DFT results

| compound | space group | system | functional | remark | result |
|---|---|---|---|---|---|
| LiFe2ZnAs2 | Pmma | +2% biaxial strain in the (001) plane | DFT (PBEsol) | - | atomic volume 14 Å^3/atom |
| Hg2SeTe | P3m1 | on the lattice of Cd2SeTe | Stillinger-Weber (force field) | - | lowest ω_opt(Γ) (< 0 if imaginary) 41.24 cm-1 |
| Hg2ClBr3 | - | freestanding sheet | DFT (PBE) | - | nearest-neighbor distance averaged over all atoms 2.460 Å; thickness between the outermost atoms 3.350 Å; b-axis lattice constant 13.81 Å |
| In2CdMnCl6 | R3 | - | MACE-MPA-0 (machine-learned potential) | doubtful: it relaxed to a cell whose proportions differ from the given one's by over 8%; without LO-TO splitting | highest Γ-point phonon frequency 223 cm-1 |